{"compound": "Sr3Pt8Zn", "space_group": "Cm", "method": "rev-vdW-DF2", "mean density of states in a window of roughly ±0.4 eV centred on E_F [states/eV per atom]": 0.487}
{"compound": "YNb2Ru3", "space_group": "P4/mmm", "system": "(110) slab, d_slab = 8.9 Å", "method": "r²SCAN+SOC", "remark": "doubtful: it includes the strain energy of another functional's geometry", "surface energy [J m⁻²]": 1.95}
{"compound": "Y2Cu6Al", "space_group": "P-3m1", "method": "PET-OMat-S (machine-learned potential)", "elastic constant C44 [GPa]": 34.08, "Poisson's ratio ν_H in the Hill approximation": 0.392, "aggregate compressional wave velocity V_P [km/s]": 4.313, "isotropic aggregate V_S [km/s]": 1.820, "Θ_D (elastic) [K]": 242.1}
{"compound": "KRhSe2", "space_group": "R-3m", "system": "(11-20) slab, d_slab = 3.9 Å", "method": "TASK", "work function Φ [eV]": 2.85}
{"compound": "TiCu3", "space_group": "Pm-3m", "method": "r²SCAN", "mean density of states in a window of roughly ±0.4 eV centred on E_F [states/eV per atom]": 1.075, "spin polarization near E_F [%]": 32.60, "largest local magnetic moment (spin contribution) [μB]": 0.975}
{"compound": "K2AuI5", "space_group": "C2/m", "method": "HSE", "calculated band gap [eV]": 1.08}
{"compound": "AgBC4N4", "space_group": "P-43m", "system": "point defect Ru(Ag), 1-in-4 replacement", "method": "GGA-PBEsol", "remark": "doubtful", "calculated widest DOS gap near the Fermi level E_F [eV]": 1.525}
{"compound": "Mg2Rh2Zn", "space_group": "P4/mbm", "method": "HSE", "mean density of states in a window of roughly ±0.4 eV centred on E_F [states/eV per atom]": 0.325}
{"compound": "Au4Ag4Sn", "space_group": "I4/mmm", "system": "(110) surface, 18.9 Å film", "method": "r²SCAN+SOC", "work function Φ [eV]": 4.51}
{"compound": "HgZnSe2", "space_group": "Pna2_1", "method": "MACE-MPA-0 (machine-learned potential)", "Hill-averaged shear modulus G_H [GPa]": 17.63, "aggregate Young's modulus Y (VRH) [GPa]": 47.08, "Poisson's ratio ν_H in the Hill approximation": 0.335, "aggregate compressional wave velocity V_P [km/s]": 3.306, "isotropic aggregate V_S [km/s]": 1.646, "Θ_D (elastic) [K]": 183.2}
{"compound": "Cu4CoSn2S7", "space_group": "C2", "method": "MS1", "remark": "not the ground state; doubtful: it includes the strain energy of another functional's geometry", "E_f [eV/atom]": -0.33}
{"compound": "AgAuS", "space_group": "P2_1/m", "system": "point defect Va(Au) (q = 0), 36-atom cell, μ_i = μ_i(pure element)", "method": "HSE06+D3(BJ)", "remark": "doubtful: it includes the strain energy of another functional's geometry", "defect formation enthalpy ΔH_f [eV]": 1.46}
{"compound": "Ca3Pd8Au", "space_group": "Cm", "system": "point defect Va(Pd) (q = 0) (site 1 of 4), supercell size: 36 atoms", "method": "r²SCAN", "mean density of states in a window of roughly ±0.4 eV centred on E_F [states/eV per atom]": 0.543}
{"compound": "CuCoCl3I", "space_group": "P1", "method": "GGA-PBEsol", "remark": "doubtful", "length of lattice vector a [Å]": 5.578, "length of lattice vector b [Å]": 5.795}
{"compound": "CsRbCdPb", "space_group": "Ama2", "method": "GGA-PBEsol", "remark": "doubtful", "directional harmonic mean hole mass ⟨1/m_h*⟩⁻¹ [mₑ]": 1.180}
{"compound": "Hf2ZrTiPt4S16", "space_group": "C2/m", "method": "rev-vdW-DF2", "remark": "doubtful: the cell and its end members may not have kept one structure", "formation energy referenced to the P2/m phases of HfZrPt2S8 and HfTiPt2S8 [meV/atom]": -0.562}